DFT results

- rhombohedral CoNi4Si10 (R-3m, #166), uniaxial strain ε = -1% along [0001]: LDA calculated band gap Eg 0.0 eV
- tetragonal ordered Hg0.5Zn0.5Te (P-4m2, #115): PBE0 calculated band gap Eg 1.6 eV
- tetragonal CdSe2Sn (P4mm, #99), fixed CdSnS2 cell: LAK calculated band gap Eg 0.0 eV
- tetragonal OSSn2 (P-4m2, #115): rev-vdW-DF2 (remark: doubtful: the gap is so narrow that the bands may be crossed or inverted) calculated band gap Eg 0.1 eV
- hexagonal CdS: HSEsol calculated band gap Eg 2.1 eV; vs lab value: band gap = 2.4 eV (295 K)
- tetragonal O3PbTi (P4mm, #99), +2.4% (001) biaxial strain: r2SCAN calculated band gap Eg 2.0 eV
- rhombohedral Cu3FeZr2 (R-3m, #166), fixed Zr2FePt3 cell: optB88-vdW calculated band gap Eg 0.0 eV
- monoclinic I2MgO6 (P21, #4), +4.5% [010]/[001] shear strain: LDA calculated band gap Eg 3.2 eV
- cubic F6In2KMo (Fm-3m, #225): mBJ calculated band gap Eg 2.3 eV
- cubic BePS4Y3 (P-43m, #215), -3% (001) biaxial strain: PBE0@PBE calculated band gap Eg 3.0 eV
- monoclinic ordered Sn0.1Si0.4Ge0.5 (Cm, #8), uniaxial strain ε = +1.6% along [001]: GFN1-xTB (tight binding) calculated band gap Eg 0.3 eV
- trigonal GeSi5 (P3m1, #156): GW (G0W0@LDA) calculated band gap Eg 1.0 eV
- monoclinic PdPtSi2 (P21/m, #11), uniaxial strain ε = -0.5% along [100]: PW91 calculated band gap Eg 0.0 eV
- monoclinic ordered In0.5Al0.5N (Cm, #8), +3.6% uniaxial deformation along [010], cell otherwise fixed: HSE06@PBE calculated band gap Eg 2.1 eV; vs lab value: In0.5Al0.5N (alloy, wurtzite, P63mc): optical gap = 2.56 eV (film, sputtered on sapphire, degenerate n-type 10^20-10^21 cm-3, Burstein-Moss shifted)
- tetragonal O6Sr2TiZr (P4mm, #99), under an applied pressure of 6 GPa: PBE0 calculated band gap Eg 4.9 eV
- rhombohedral Ni2Sb2SrZr (R3m, #160): PBE calculated band gap Eg 0.0 eV
- tetragonal Co2Fe5Ni3 (P4/mmm, #123): LDA calculated band gap Eg 0.0 eV
- orthorhombic Ag2CuPd3Sn2 (Pmm2, #25): PBEsol calculated band gap Eg 0.0 eV
- Au5CuSn6 (P-3m1), -1.6% biaxial strain in the (0001) plane: PBEsol calculated band gap Eg 0.0 eV
- Sr2ZnN2 (I4/mmm): GW (G0W0@PBE) calculated band gap Eg 1.7 eV
- tetragonal Cd4S2SeTe (P4mm, #99): rev-vdW-DF2 calculated band gap Eg 0.0 eV
- monoclinic MgO8Ta2Zr (P2, #3): PBEsol calculated band gap Eg 3.9 eV
- cubic InNiPd2 (F-43m, #216), under an applied pressure of 4 GPa: LDA calculated band gap Eg 0.0 eV
- hexagonal AlNW2 (P63/mmc, #194): PBE calculated band gap Eg 0.0 eV